Computed values

Calculations on the reaction C2H3O2* + NH3 → AcOH + NH2* at a full inhibitor layer of acetic acid (bound by AcOH + OH* → C2H3O2* + H2O; 0.7 per nm²) on methylated a-SiO2 (SiOCH model) with 2.8 Si-CH3 and 1.4 OH per nm² (1.45 nm² cell) with r²SCAN+rVV10 (remark: one patch of a glass that a learned potential made; the slab may have a lower form) yield a Bader charge of the reacting Si atom at the transition state of 3.32 e, a Bader charge of the reacting N atom at the transition state of -1.44 e and a Bader charge of the reacting H atom at the transition state of 0.58 e. With rev-vdW-DF2, we obtain for W substituting for one Al atom in the outermost atomic layer of Al-terminated RuAl(100) a height of W above the clean surface's top atoms of 0.00 Å, a displacement of W from the lattice site of 0.00 Å, a distance from W to the nearest Ru of 2.45 Å, a distance from W to the nearest Al of 2.88 Å, a Bader charge of W of 0.34 e and a largest displacement of a host atom of 0.08 Å. With rev-vdW-DF2//r²SCAN+rVV10, we obtain for the reaction [C5H7O2]* + Mo(MeCp)(CO)2(NO) → [C5H7O2]Mo(MeCp)(CO)(NO)* + CO (Mo(MeCp)(CO)2(NO) = dicarbonyl(methylcyclopentadienyl)(nitrosyl)molybdenum) at a full inhibitor layer of acetylacetone (enol) (bound by Hacac + OH* → C5H7O2* + H2O; 3.6 per nm²), less one molecule per cell, on amorphous Al2O3 surface bearing 7.2 OH groups per nm² (1.11 nm² cell) (remark: not checked against measurements; one patch of a glass that a learned potential made; the slab has a lower form) a reaction energy (from the separated reactants to the adsorbed products) of 1.65 eV and a reaction energy (from the separated reactants to the separated products) of 1.59 eV. With optB88-vdW//rev-vdW-DF2, we obtain for the reaction SiC* → C* + Si* on Si-terminated MnP-type RhSi(011) (axes b < a < c) (remark: not checked against measurements; the surface itself rearranges) a reaction energy (each species adsorbed separately) of 0.04 eV. With r²SCAN + T-matrix and Boltzmann transport, we obtain for S on N's site in BN (F-43m) (charge +1, no free-carrier scattering) (remark: this method missed its lab check on dopants that give free carriers; the defect's scattering is probably a little low) a threshold defect concentration (lowering the lattice thermal conductivity at 300 K by 10%) of 1.2e+19 cm⁻³ and a threshold defect concentration (lowering the lattice thermal conductivity at 300 K by 50%) of 2.3e+20 cm⁻³. Calculations on ScCl2(C2H4)⁺ formation from gas-phase ScCl3(C2H4) (e⁻ + ScCl3(C2H4) → ScCl2(C2H4)⁺ + Cl + 2e⁻) with B2GP-PLYP-D3(BJ)//ωB97X-D3(BJ) (remark: not checked against measurements) yield a thermochemical threshold energy at 0 K of 11.67 eV. Calculations on *CH2CHCH2 + *O → *CH2CHCH + *OH on Co(0001) with rev-vdW-DF2 yield a C-H distance in the transition state (breaking bond) of 1.46 Å, a H-O distance in the transition state (forming bond) of 1.25 Å, a magnitude of the transition state's imaginary frequency (rigid slab) of 1494 cm-1, a net Bader charge on the adsorbate in the transition state of -1.34 e and a zero-point correction to the forward barrier of -0.13 eV. With harmonic transition-state theory on r²SCAN+rVV10//rev-vdW-DF2, we obtain for Co(cyclo[CCHCHCHCH])* dissociation on Si-terminated CoSi2(111) (forming Co* + cyclo[CCHCHCHCH]*) (remark: the same calculation in rev-vdW-DF2 missed its lab check on barriers; no saddle was found on the path) a log10 of the forward rate constant in s⁻¹ (200 °C) of 3.7, a log10 of the forward rate constant in s⁻¹ (300 °C) of 5.6, a log10 of the forward rate constant in s⁻¹ (400 °C) of 7.0 and a log10 of the backward rate constant in s⁻¹ (300 °C, per site at unit coverages) of 7.9. Calculations on the reaction BCl3 → BCl2* + Cl* on amorphous HfO2 surface bearing 6.7 OH groups per nm² (1.19 nm² cell) with HSE06-D3(BJ)//r²SCAN+rVV10 (remark: not checked against measurements; one patch of a glass that a learned potential made; other bonds change too) yield a reaction energy (from the separated reactants to the adsorbed products) of -2.28 eV. Calculations on two H atoms trapped in an O vacancy in low-density amorphous InGaZnO4 (ρ = 5.24 g/cm³) (mean over sites) with r²SCAN + transition-state theory (remark: a learned potential made the glass; not checked against measurements) yield a log10 of the lowest-barrier hop's rate per second (charge 0, from two H on metals to one H on metal and a hydroxyl, at 100 °C) of -6.8, a log10 of the lowest-barrier hop's rate per second (charge 0, from two H on metals to one H on metal and a hydroxyl, at 250 °C) of -1.1 and a log10 of the lowest-barrier hop's rate per second (charge 0, from two H on metals to one H on metal and a hydroxyl, at 400 °C) of 2.2. Calculations on one CO2 molecule in SiO2 glass with six Si atoms per OH group (represented by Si36O75H6) with PBE0-D3(BJ) on r²SCAN+rVV10 geometries (remark: not checked against measurements; the glass is a bond-switching model) yield a solution energy at the lowest site (from the free gas, negative if bound, median over 5 cells) of -0.42 eV. Calculations on the reaction N-H* + Ru(tmm)(CO)3 → N-Ru(CO)3(tmm·H)* (Ru(tmm)(CO)3 = tricarbonyl(trimethylenemethane)ruthenium) at a full inhibitor layer of CF3COOH (bound by CF3COOH + NH2* → C2O2F3* + NH3; 3.4 per nm²) on amorphous Si3N4 with surface densities of 4.3 NH2 and 4.3 NH per nm² (1.16 nm² cell, gas at 10 Pa) with transition-state theory on ωB97M-V//r²SCAN+rVV10 (remark: not checked against measurements; from a constrained structure, not a true saddle; its edge-sharing tetrahedra may be unusually reactive; one patch of a glass that a learned potential made; the product can fall back, so it assumes a further step that takes 1 s; the slab has a lower form; the true top may be higher; with estimated vibrations) yield a log10 of the net rate per site in s⁻¹, ignoring competing reactions (150 °C) of -21.8, a log10 of the net rate per site in s⁻¹, ignoring competing reactions (250 °C) of -19.8 and a log10 of the net rate per site in s⁻¹, ignoring competing reactions (350 °C) of -18.8. Calculations on wurtzite GaN with Sr on 12.5% of the cation sites and Zr on 12.5% of the cation sites (stress-free, one quasi-random Ga36Sr6Zr6N48 cell, single domain) with r²SCAN+rVV10 (remark: not checked against measurements) yield a piezoelectric constant e33 of 0.97 C/m², a piezoelectric constant e31 of -0.47 C/m², a piezoelectric constant e15 of -0.31 C/m² and a piezoelectric constant e31,f of a clamped film of -0.88 C/m². Calculations on the gas-phase reaction GaCl2(NEtMe) → GaCl(NEtMe) + Cl with PBE0-D3(BJ) yield a Ga-Cl distance to the leaving ligand in the reactant of 2.120 Å, a total Wiberg-Mayer bond order to the leaving ligand of 0.97, a relaxed force constant of the bond that breaks of 251 N/m, a Bader charge on the leaving ligand in the reactant of -0.58 e and an electronic dissociation energy to unrelaxed fragments of 429 kJ/mol. Calculations on a boron interstitial defect in alpha-Ge (with the pure elements as reservoirs) with rev-vdW-DF2 with HSE06 band edges (remark: an unsure finite-size correction; a lower state may be missing; the guest may have taken a host atom's site; not checked against measurements) yield a formation energy with Fermi level in mid gap of 3.45 eV and a most stable charge with Fermi level in mid gap of 1 e. With PBE0-D3(BJ)//ωB97X-D3(BJ), we obtain for the gas-phase dissociative electron attachment e⁻ + ScMe3 → ScMe2 + CH3⁻ (remark: not checked against measurements) a thermochemical threshold energy at 0 K of 2.87 eV. With r²SCAN+rVV10, we obtain for aniline adsorbed on bare θ-TaN(0001), ending in Ta (coverage 1.12 per nm², intact) (remark: the surface is metastable, as it has a lower form) a deformation energy of the surface of 0.23 eV, a deformation energy of the adsorbate of 5.90 eV, an interaction energy of the deformed adsorbate and surface of -10.80 eV and a nonlocal dispersion term of the adsorption energy of -0.82 eV. Calculations on the reaction Al(N(CH3)2)(CH3O)* → Al(CH3O)* + N(CH3)2* on Al-terminated Al3Ta(110) with harmonic transition-state theory on r²SCAN+rVV10//rev-vdW-DF2 (remark: the same calculation in rev-vdW-DF2 missed its lab check on barriers) yield a log10 of the forward rate constant in s⁻¹ (200 °C) of 1.7, a log10 of the forward rate constant in s⁻¹ (300 °C) of 3.8, a log10 of the forward rate constant in s⁻¹ (400 °C) of 5.2 and a log10 of the backward rate constant in s⁻¹ (300 °C, per site at unit coverages) of 8.8. With PBEsol ΔSCF on r²SCAN+rVV10 geometries, we obtain for a C atom (bonded to H, 2 C and Hf; one of 5 alike) of intact adsorbed HfCp(NMe2)3 on bare Cu(111) (coverage 0.67 per nm²) (remark: not checked against measurements; a charge-transfer final state, so the main line may lie higher) a core-level C 1s binding-energy shift (relative to C bonded to H, 2 C and Hf in gaseous HfCp(NMe2)3, after adding the adsorbate-free surface's work function) of 0.26 eV. With LAK on r²SCAN geometries, we obtain for an O atom (bonded to 2 In and 1 Ga; 2.31 Å from the defect) at an O vacancy holding one H (charge -1; as H on metal; the missing O was bonded to 3 In and 1 Ga; nearest metals Ga at 1.6 Å, In at 1.7 Å, In at 2.3 Å, In at 2.5 Å and Ga at 3.7 Å) in amorphous oxide with a metal composition of In:Ga:Zn = 3:2:1 (remark: such values missed their lab check; a learned potential made the glass; it may ionize in a larger cell; metals trap two of the electrons, and in HSE06 such forms are almost never as stable as charge +1) a quadrupole coupling C_Q of ¹⁷O of 4.97 MHz. Calculations on an O atom (neighbours In at 2.04 Å (which has 5 O), In at 2.07 Å (3 O), In at 2.13 Å (5 O); 2.86 Å from the defect) at an O vacancy (charge +1; the missing O was bonded to 1 In and 2 Zn; nearest metals In at 1.7 Å, Zn at 2.1 Å, Zn at 2.7 Å, In at 3.6 Å and In at 3.6 Å) in amorphous In-Zn oxide (In:Zn = 5:1) with r2SCAN (remark: not checked against measurements; a learned potential made the glass; this form is never the stable one in HSE06) yield an isotropic ¹⁷O hyperfine coupling of -40.1 MHz, a principal ¹⁷O hyperfine value (smallest in size) of -30.0 MHz, a principal ¹⁷O hyperfine value (middle in size) of -30.3 MHz and a principal ¹⁷O hyperfine value (largest in size) of -60.2 MHz. Calculations on gaseous C3H8⁺ (doublet, cation of: propane) with ωB97X-D3(BJ) yield a Hirshfeld charge on each CH3 group of 0.37 e, a Hirshfeld charge on the CH2 group of 0.26 e, a lowest Hirshfeld spin population on one CH3 group of 0.36, a highest Hirshfeld spin population on one CH3 group of 0.37 and a Hirshfeld spin population on the CH2 group of 0.27. With r2SCAN, we obtain for an O atom (bonded to 2 In and 1 Zn; 3.58 Å from the defect) at interstitial H (charge -1; as H on metal; nearest metals In at 1.8 Å, In at 1.9 Å, Zn at 2.9 Å, In at 3.0 Å and Zn at 3.4 Å) in amorphous indium zinc oxide with an atomic In:Zn ratio of 2:1 (remark: not checked against measurements; a learned potential made the glass; usually not the lowest form at this charge; without the cell's charged background, about 0.2 eV higher per unit of positive charge; with the core hole its sign may differ) an initial-state O 1s binding-energy shift (relative to its element's mean in the defect-free film) of 0.09 eV and an initial-state O 1s binding-energy shift (relative to the same atom without the defect) of 0.01 eV. Calculations on the reaction Ta(NMe2)5 → C10H29N5Ta* + H* (by C-H scission; Ta(NMe2)5 = pentakis(dimethylamido)tantalum) at a full inhibitor layer of acetylacetone (enol) (bound by Hacac → C5H7O2* + ½ H2; 2.5 per nm²) on bare Ru(0001) (1.57 nm² cell, gas at 10 Pa) with transition-state theory on rev-vdW-DF2//r²SCAN+rVV10 (remark: not checked against measurements; a product has no bond to the surface, and might desorb; assumes that the H is carried off; with estimated vibrations) yield a log10 of the net rate per site in s⁻¹, ignoring competing reactions (150 °C) of -9.1, a log10 of the net rate per site in s⁻¹, ignoring competing reactions (250 °C) of -8.5 and a log10 of the net rate per site in s⁻¹, ignoring competing reactions (350 °C) of -8.2.